Calculated properties

Task: estimate the GGA-PBE result for N-site B (BN) (site 3 of 4) in Zr8CN7 (C2/m, No. 12) (14.3% B).
Answer: lattice constant a 21.55 Å, lattice constant b 3.284 Å, lattice constant c 5.694 Å, mean distance from the doped site to its 6 nearest neighbours 2.339 Å and change in volume per atom 2.432 %

Task: estimate the r2SCAN meta-GGA result for Ti2ZrN3 (I4/mmm, No. 139).
Answer: lattice constant a 3.099 Å and lattice constant c 13.11 Å

Q: What does GGA-PBEsol give for Zn-site Ga (GaZn) (site 3 of 4) in Zn2MgO3 (Cm, No. 8) (12.5% Ga)?
A: The lattice constant a is 11.83 Å, the lattice constant b is 3.265 Å, the lattice constant c is 7.679 Å, the mean distance from the doped site to its 4 nearest neighbours is 1.896 Å and the change in volume per atom is 1.079 %.

Task: estimate the r2SCAN meta-GGA result for F substituting for O (site 2 of 2) in layered Li2MnO3 (C2/m) (1 in 18).
Answer: lattice constant a 4.974 Å, lattice constant b 8.489 Å, lattice constant c 5.039 Å, mean distance from the doped site to its 6 nearest neighbours 2.113 Å and change in volume per atom 1.606 %

Task: estimate the GGA-PBEsol result for C-site N (N_C) in V2CSi (R-3m, No. 166) (14.3% N).
Answer: lattice constant a 2.872 Å, lattice constant c 18.90 Å, mean distance from the doped site to its 6 nearest neighbours 1.973 Å and change in volume per atom -0.081 %

Q: What does GGA-PBE give for TiZrHf2O8 (Pmm2, No. 25)?
A: The lattice constant a is 3.965 Å, the lattice constant b is 3.966 Å and the lattice constant c is 10.41 Å.

Q: What does GGA-PBE give for Si-site As (AsSi) in cubic RhSi (P2_13, No. 198) (1 in 16)?
A: The lattice constant a is 4.733 Å, the mean distance from the doped site to its 7 nearest neighbours is 2.567 Å and the change in volume per atom is 0.923 %.

Task: estimate the GGA-PBE result for Mn-site Mo (Mo_Mn) in CsCl-type MnV (6.25% Mo).
Answer: lattice constant a 2.886 Å, mean distance from the doped site to its 8 nearest neighbours 2.538 Å and change in volume per atom 1.489 %